Compound, Theory, Remark, ΔE_rxn (species adsorbed separately) [eV]
"detachment of NO from surface-bound Ni(NO), with both NO and Ni staying adsorbed, on Ni(111)", r²SCAN+rVV10//rev-vdW-DF2, this method puts whole depositions too far uphill; a ligand is bound by another atom than usual, 0.16